DFT results

| crystal | space group | system | functional | remark | result |
|---|---|---|---|---|---|
| orthorhombic Ga$_4$AlP$_3$As$_2$ | Imm2 | - | MACE-MPA-0 (machine-learned potential) | - | softest optical mode frequency at q = 0 (negative if unstable) 70.00 1/cm |
| monoclinic scandium tantalate (ScTaO$_4$) | C2/c | -2.4% biaxial strain in the (001) plane | PET-OMat-S+D3(BJ) (machine-learned potential) | - | softest optical mode frequency at q = 0 (negative if unstable) 117.0 1/cm |
| hexagonal lithium peroxide (LiO) | P$\bar{6}$m2 | +4.5% shear strain between [0001] and [11-20] | DFT-PBEsol | - | softest optical mode frequency at q = 0 (negative if unstable) 211.1 1/cm |
| monoclinic Cs$_2$K$_3$NaH$_4$Cl$_2$ | C2 | - | DFT-r2SCAN | - | softest optical mode frequency at q = 0 (negative if unstable) 38.39 1/cm; mean electronic dielectric constant ε$_∞$ 2.339; n$_{avg}$ (long-wavelength limit, mean over directions) 1.530 |
| rhombohedral SnGe$_3$S$_2$Se$_2$ | R3m | - | DFT-PBEsol | - | softest optical mode frequency at q = 0 (negative if unstable) 51.30 1/cm |
| tetragonal SrPbN$_2$ | I$\bar{4}$2d | - | DFT-PBEsol | - | softest optical mode frequency at q = 0 (negative if unstable) 99.16 1/cm |
| LiIn2NbO6 | R3 | - | SevenNet-0+D3(BJ) (machine-learned potential) | - | softest optical mode frequency at q = 0 (negative if unstable) 102.2 1/cm |
| RbInO2 | R-3m | - | PET-OMAD-S (machine-learned potential) | - | softest optical mode frequency at q = 0 (negative if unstable) 78.53 1/cm; κ$_l$,avg (300 K) 6.973 W/mK; lattice contribution to the thermal conductivity normal to the c axis at 300 K 8.089 W/mK; lattice thermal conductivity in the c direction at 300 K 4.742 W/mK; Tr(κ$_L$)/3 at 300 K with zero isotopic mass variance 7.022 W/mK |
| monoclinic RbKO$_2$ | C2/c | - | DFT (LDA) | - | softest optical mode frequency at q = 0 (negative if unstable) 72.02 1/cm |
| YZn2Ge | Amm2 | - | DFT-PBEsol | - | softest optical mode frequency at q = 0 (negative if unstable) 60.32 1/cm |
| tetragonal LaZn$_3$Al | I4mm | - | DFT-PBEsol | - | softest optical mode frequency at q = 0 (negative if unstable) 64.87 1/cm; phonon-limited in-plane resistivity ρ$_{ab}$ at 300 K 20.04 μΩ cm; 300 K lattice-scattering resistivity along c 20.53 μΩ cm; λ 0.430; conduction-electron mean free path at 300 K 7.080 nm |
| orthorhombic Eu$_2$Pd$_3$ | Immm | - | MACE-MPA-0 (machine-learned potential) | - | softest optical mode frequency at q = 0 (negative if unstable) 56.82 1/cm |
| tetragonal Pt$_5$Au | P4/mmm | - | PET-OMat-S (machine-learned potential) | - | softest optical mode frequency at q = 0 (negative if unstable) 40.61 1/cm |
| rhombohedral Pb$_3$CdS$_2$Se$_2$ | R3m | -4.5% uniaxial strain along [11-20] | PET-OMAD-S (machine-learned potential) | - | softest optical mode frequency at q = 0 (negative if unstable) 29.38 1/cm |
| Nb2Ta2GeSi | P4mm | - | BEEF-vdW | - | softest optical mode frequency at q = 0 (negative if unstable) 96.33 1/cm |
| monoclinic YAgO$_2$ | C2/m | - | DFT-PBEsol | doubtful: it relaxed to a cell whose proportions differ from the given one's by over 8% | softest optical mode frequency at q = 0 (negative if unstable) 90.91 1/cm; mean electronic dielectric constant ε$_∞$ 5.142; n$_{avg}$ (long-wavelength limit, mean over directions) 2.268 |
| orthorhombic ZrTiGe$_2$O$_8$ | Immm | - | PET-OMat-S (machine-learned potential) | - | softest optical mode frequency at q = 0 (negative if unstable) 48.65 1/cm |
| trigonal HgCd$_3$Se$_3$Te | P3m1 | on the lattice of HgZn3Se3Te | DFT-PBEsol | - | softest optical mode frequency at q = 0 (negative if unstable) -27.88 1/cm |
| trigonal Ga$_5$AlP$_3$Sb$_3$ | P3m1 | - | DFT-PBEsol | - | softest optical mode frequency at q = 0 (negative if unstable) 32.66 1/cm; κ$_l$,avg (300 K) 13.29 W/mK; lattice contribution to the thermal conductivity normal to the c axis at 300 K 16.45 W/mK; Tr(κ$_L$)/3 at 300 K with zero isotopic mass variance 13.50 W/mK |
| rhombohedral Mg$_2$Cd$_3$STe$_4$ | R3m | - | DFT-r2SCAN | - | softest optical mode frequency at q = 0 (negative if unstable) 22.01 1/cm |
| tetragonal B$_2$AsN | P$\bar{4}$m2 | +1.5% biaxial strain in the (001) plane, other dimensions held | SG4 | - | softest optical mode frequency at q = 0 (negative if unstable) 298.0 1/cm |
| tetragonal VPd$_2$Ni | P4/mmm | on the lattice of VPd2Au | DFT-r2SCAN | - | softest optical mode frequency at q = 0 (negative if unstable) 78.47 1/cm |
| PtRh3 | Cmmm | on the lattice of PtPd3 | optPBE-vdW | - | softest optical mode frequency at q = 0 (negative if unstable) 100.5 1/cm |
| trigonal Cd$_3$Se$_2$Te | P3m1 | -1.5% biaxial strain in the (0001) plane | SevenNet-0 (machine-learned potential) | - | softest optical mode frequency at q = 0 (negative if unstable) 17.61 1/cm |